First-principles data

| Formula | Space group | System | Method | Remark | Result |
|---|---|---|---|---|---|
| Ti4RhCo | P4/mmm | neutral rhodium vacancy, simulation box of 24 atoms | DFT (PBEsol) | doubtful | total spin magnetic moment of the cell 0.751 μ_B |
| zinc-blende beryllium selenide | F-43m | germanium substitutional on selenium, sublattice concentration 1/27 | DFT (PBEsol) | - | total spin magnetic moment of the cell 2 μ_B; maximum spin magnetic moment on a single atom 0.419 μ_B |
| Nb2Co2GaBi | I-42d | neutral niobium vacancy, simulation box of 24 atoms | r²SCAN+rVV10 | doubtful | total spin magnetic moment of the cell 0.334 μ_B; maximum spin magnetic moment on a single atom 0.904 μ_B |
| Li5CrCl8 | Cmmm | neutral lithium vacancy (site 2 of 2), simulation box of 28 atoms | optB88-vdW+U | - | total spin magnetic moment of the cell 5 μ_B; maximum spin magnetic moment on a single atom 3.042 μ_B |
| ReSi5N8 | P1 | long dopant–dopant distance | DFT (PBEsol) | - | total spin magnetic moment of the cell 2 μ_B; maximum spin magnetic moment on a single atom 0.466 μ_B |
| zinc-blende ZnS | F-43m | Co substituting for Zn, 6.25% Co | DFT (PBEsol) | - | total spin magnetic moment of the cell 3 μ_B; maximum spin magnetic moment on a single atom 2.101 μ_B |
| 1T-SnSe2 | P-3m1 | V substituting for Sn, 25% V | LDA (VWN) | - | total spin magnetic moment of the cell 0.985 μ_B; maximum spin magnetic moment on a single atom 0.950 μ_B |
| RaMn2O3 | C2/m | iron substitutional on manganese, sublattice concentration 1/12 | DFT (PBEsol) | - | total spin magnetic moment of the cell 1 μ_B; maximum spin magnetic moment on a single atom 3.853 μ_B |
| PbBrI | R-3m | neutral native bromine interstitial, simulation box of 24 atoms | vdW-DF-C09 | - | total spin magnetic moment of the cell 0.993 μ_B; maximum spin magnetic moment on a single atom 0.254 μ_B |
| LaY3O6 | R3 | neutral yttrium vacancy (site 1 of 3), simulation box of 30 atoms | r2SCAN meta-GGA | - | total spin magnetic moment of the cell 3 μ_B; maximum spin magnetic moment on a single atom 0.632 μ_B |
| Hg2ZnSTe2 | P3m1 | Li substituting for Hg (next to 4 Te), 1 in 8 | TPSSh | doubtful: the k-mesh, or the interpolation on it, may be too coarse | total spin magnetic moment of the cell 0.000 μ_B; maximum spin magnetic moment on a single atom 0.000 μ_B |
| potassium niobium oxide (KNbO3) | Pm | iridium substitutional on niobium, sublattice concentration 1/6 | vdW-DF-C09 | - | total spin magnetic moment of the cell 2 μ_B; maximum spin magnetic moment on a single atom 0.932 μ_B |
| InNbO4 | P2/c | Si substituting for In, 1 in 4 | r²SCAN+D3(BJ)-ATM | - | total spin magnetic moment of the cell 1 μ_B; maximum spin magnetic moment on a single atom 0.385 μ_B |
| MgAl2GeN4 | I-42m | neutral aluminum vacancy, simulation box of 40 atoms | MGGAC | - | total spin magnetic moment of the cell 2.994 μ_B; maximum spin magnetic moment on a single atom 0.481 μ_B |
| CrAl | Fd-3m | manganese substitutional on chromium, sublattice concentration 1/16 | DFT (PBEsol) | doubtful: the moment doesn't fit the electron count, so bands are partly filled on this k-mesh | total spin magnetic moment of the cell 0.698 μ_B; maximum spin magnetic moment on a single atom 1.176 μ_B |
| Rb2TeBr4I2 | I4/m | selenium substitutional on bromine, sublattice concentration 1/20 | r2SCAN meta-GGA | - | total spin magnetic moment of the cell 1 μ_B; maximum spin magnetic moment on a single atom 0.562 μ_B |